C11H15N3O6S (space group P2_1) by r2SCAN+rVV10 -> mean electron effective mass 9.10 m_e
EuKPS4 (space group Pnma) by HSE06 -> theoretical band gap 2.21 eV
CrSr3P3 (space group Cmce) by HSE06 -> theoretical band gap 0.55 eV
CuPdMgLa (space group R3m) by r2SCAN -> electrons per atom (filled shells, Cu 3d) 9.8, band centre from the Fermi level (filled shells, Cu 3d) -3.11 eV
SrGeF (space group R-3m) by HSE06 -> theoretical band gap 1.09 eV
InZr4N (space group P2/m) by r2SCAN -> elastic constant (C44) 67.5 GPa, elastic constant (C55) 29.9 GPa, elastic constant (C66) 56.8 GPa, elastic constant (C15) -12.4 GPa, elastic constant (C25) 10.1 GPa, elastic constant (C35) 6.3 GPa
LiZrCoGe (space group F-43m) by r2SCAN -> formation energy -0.50 eV/atom
guanidinium hexafluorosilicate (space group C2/m) by r2SCAN+rVV10 -> distance to the next valence band 0.22 eV
ErSnGe (space group Cmcm) by r2SCAN -> absorption of a small sphere in water (400 to 700 nm) 15 μm²/μm³, absorption of a small sphere in water (700 to 1350 nm) 5.4 μm²/μm³
Zn2CuLa3 (space group P4/mmm) by r2SCAN -> states at the Fermi level per eV per atom of its element (La 5d) 1.43, states at the Fermi level per eV per atom of its element (La 4f) 0.12, states at the Fermi level per eV per atom of its element (Cu 3d) 0.19, states at the Fermi level per eV per atom of its element (Zn 3d) 0.021
NbLi4RbO5 (space group P-1) by r2SCAN -> hole mass (along a) 1.3 m_e, hole mass (at 10° from the normal to the ac plane) 22 m_e
Ag2SeS3 (space group Cc) by r2SCAN -> bulk over shear modulus 2.78, longitudinal sound speed 3.10 km/s, transverse sound speed 1.53 km/s, mean sound speed 1.71 km/s, Debye temperature 181 K, minimum lattice thermal conductivity 0.43 W/(m K)
Sn3Pt4NiSr2 (space group P-4m2) by r2SCAN -> electrons per atom (filled shells, Ni 3d) 8.8, band centre from the Fermi level (filled shells, Ni 3d) -1.62 eV, electrons per atom (filled shells, Pt 5d) 9.2, band centre from the Fermi level (filled shells, Pt 5d) -3.37 eV, electrons per atom (filled shells, Sn 5s) 1.5, band centre from the Fermi level (filled shells, Sn 5s) -7.89 eV
VSn2CsBr8 (space group P-1) by r2SCAN+U+rVV10 -> Curie Weiss temperature 0.65 K
Y8Sb3Te4S (space group R-3m) by r2SCAN+rVV10 -> resistivity times mean free path along worst axis 32.7 ×10⁻¹⁶ Ω m²
Pt2Li3Ge2 (space group R-3m) by r2SCAN -> unscreened plasma energy of free electrons 6.26 eV, least unscreened plasma energy over polarisations 3.47 eV, lowest plasmon 16.29 eV, plasmonic quality −ε1/ε2 at 633 nm 0.52, sunlight absorbed by an opaque piece 37 %, daylight through a 10 nm film 39 %
CuBi2AgO2S2 (space group P-4m2) by HSE06 -> theoretical band gap 1.40 eV
CuNiBaAs2 (space group I-4m2) by r2SCAN -> unscreened plasma energy of free electrons 4.21 eV, least unscreened plasma energy over polarisations 2.76 eV, lowest plasmon 13.08 eV, sunlight absorbed by an opaque piece 49 %, daylight through a 10 nm film 56 %, width of hyperbolic range 0.00 eV
Y3Pt8In (space group R3m) by r2SCAN -> states at the Fermi level 0.69 per eV per atom
Ni9Ta2Ge (space group P4/mmm) by r2SCAN -> reflectance (450 nm) 61 %, reflectance (550 nm) 58 %, reflectance (633 nm) 57 %, reflectance (650 nm) 57 %
V2RhTe6 (space group C2/m) by HSE06 -> theoretical band gap 0.00 eV
BiCaNaCl6 (space group P-31c) by r2SCAN+rVV10 -> distance to the next valence band 0.00 eV
Pd3AuP8 (space group R-3) by r2SCAN -> colour CIELAB (L*) 78, colour CIELAB (a*) -2, colour CIELAB (b*) -2, colour CIELAB (C*) 3
Y2Sr2Ge2O (space group I4/mmm) by r2SCAN -> wavelength (dip in reflectance) 570 nm, reflectance (dip in reflectance) 33 %
K2LiPdF6 (space group I4/mmm) by HSE06 -> sizes of the largest moments within atomic spheres (Pd) 0.62 μB, sizes of the largest moments within atomic spheres (F) 0.12 μB
hcp Cd (space group P63/mmc) by r2SCAN -> permittivity at 633 nm (ε1) -27, permittivity at 633 nm (ε2) 32
CuPt5Sc4 (space group P4/mmm) by r2SCAN -> theoretical band gap 0.00 eV
ZnNiSc2 (space group P4/mmm) by r2SCAN -> volume 17.0 Å³/atom
Ni2HoP2 (space group I4/mmm) by r2SCAN -> electrons per atom (filled shells, Ho 5d) 2.4, band centre from the Fermi level (filled shells, Ho 5d) -3.94 eV, electrons per atom (filled shells, Ni 3d) 8.9, band centre from the Fermi level (filled shells, Ni 3d) -2.57 eV, electrons per atom (filled shells, P 3p) 3.7, band centre from the Fermi level (filled shells, P 3p) -5.43 eV
Pt3Sr2 (space group Immm) by r2SCAN -> mean Bader charge (Sr) 1.38 e, mean Bader charge (Pt) -0.92 e
ZnNaAsS3 (space group P2_1/m) by r2SCAN+rVV10 -> electron mass (along b) 0.17 m_e, electron mass (at 3° from c) 1.2 m_e, electron mass (at 3° from the normal to the bc plane) 6.0 m_e
Ti5In2 (space group C2/m) by r2SCAN -> volume 18.5 Å³/atom